Calculated properties

formula & space group & case & functional & remark & result \\
\hline
amorphous In-Ga-Zn oxide (In:Ga:Zn = 1:3:2) & - & O atom (bonded to 1 In, 1 Ga and 1 Zn; to 1 In, 2 Ga and 1 Zn without the defect; 2.73 Å from the defect) at an O vacancy with one H 2.6 Å away (charge -1; as H on metal; the missing O was bonded to 1 Ga and 3 Zn; the metals nearest to the vacant site are Ga at 1.5 Å, Zn at 1.7 Å, Zn at 1.8 Å, Zn at 3.0 Å and Ga at 3.3 Å) & r²SCAN & not checked against measurements; a learned potential made the glass; metals trap two of the electrons, and in HSE06 such forms are almost never as stable as charge +1; without the cell's charged background, about 0.2 eV higher per unit of positive charge; with the core hole its sign may differ & initial-state O 1s binding-energy shift (relative to its element's mean in the defect-free film) -0.49 eV; initial-state O 1s binding-energy shift (relative to the same atom without the defect) -0.17 eV \\
cleavage of the Si–N bond of the silicon nitride cluster model SiF3-NHSiF3 by H3PO4 in aqueous solution & - & 1 M etchant, 3 more waters treated explicitly, associative channel, distinct from the lowest-lying path found & LC-ωPBE-D3(BJ)/SMD//B3LYP-D4 & this method missed its lab check; ωB97M-V's Si-N barriers are far below those from measured etch rates & Gibbs energy barrier at 25 °C (largest rise from the reactants or any minimum reached first) 45.8 kJ/mol \\
nitrogen on the oxygen site near the interface of a-Al2O3 on a-InGaZnO4 & - & at a depth of 1.8 Å in amorphous InGaZnO4 from interface 2, with 2 In and 2 Zn nearest neighbors & HSE06 & one site in one model; this method missed its lab check & isotropic N-14 hyperfine coupling of the atom with the most spin (charge state 0) 27.0 MHz \\
hexagonal lanthanum sesquioxide & P-3m1, No. 164 & Va_O-H_i, charge -3, spin 1, on the O site with 4 La at a mean 2.39 Å, about C3v symmetry, nucleus: La with 7 O at 2.34 to 2.76 Å, 4.02 Å from the atom with the most spin, mean of 6 alike & PBEsol on HSE06 geometries & hardly checked against measurements for such a metal; not fully relaxed; the orbital term is left out, and may be large; the isotropic part lacks core polarization & isotropic ¹³⁹La hyperfine coupling a 2.48 MHz; axial ¹³⁹La hyperfine coupling b (A∥ = a + 2b) 0.12 MHz \\